DFT results

[r²SCAN] low-density amorphous structure of InGaZnO4 at 4.75 grams per cubic centimetre, O atom (bonded to 1 Ga and 2 Zn; 2.65 Å from the defect) at an O vacancy holding two H (charge +2; as one H on metal and a hydroxyl; the missing O was bonded to 1 In and 3 Zn; nearest metals Zn at 1.9 Å, In at 1.9 Å, Zn at 2.0 Å, Zn at 3.1 Å and Zn at 3.2 Å) (remark: not checked against measurements; a learned potential made the glass; without the cell's charged background, about 0.2 eV higher per unit of positive charge; with the core hole its sign may differ): initial-state O 1s binding energy relative to the average for oxygen in the defect-free film = 0.29 eV, initial-state chemical shift of the O 1s XPS binding energy from the same atom's defect-free value = 0.52 eV
[r²SCAN] amorphous mixed oxide of indium, gallium and zinc in the atomic proportions 4:2:3, O atom (bonded to 2 In, 1 Ga and 1 Zn; 2.78 Å from the defect) at interstitial H (charge +1; as a hydroxyl; nearest metals Zn at 2.3 Å, In at 2.4 Å, Ga at 2.5 Å, Zn at 2.7 Å and In at 3.0 Å) (remark: not checked against measurements; a learned potential made the glass; includes a lasting rearrangement of the glass; without the cell's charged background, about 0.2 eV higher per unit of positive charge; with the core hole its sign may differ): initial-state O 1s binding energy relative to the average for oxygen in the defect-free film = -0.09 eV, initial-state chemical shift of the O 1s XPS binding energy from the same atom's defect-free value = 0.00 eV
[r²SCAN] amorphous In-Ga-Zn oxide (In:Ga:Zn = 2:1:1), O atom (bonded to 1 In and 2 Ga; 3.25 Å from the defect) at an O vacancy (charge 0; the missing O was bonded to 2 In and 1 Ga; nearest metals Ga at 1.6 Å, In at 1.7 Å, In at 2.2 Å, Zn at 3.8 Å and In at 3.9 Å) (remark: not checked against measurements; a learned potential made the glass; with the core hole its sign may differ): initial-state O 1s binding energy relative to the average for oxygen in the defect-free film = -0.34 eV, initial-state chemical shift of the O 1s XPS binding energy from the same atom's defect-free value = -0.02 eV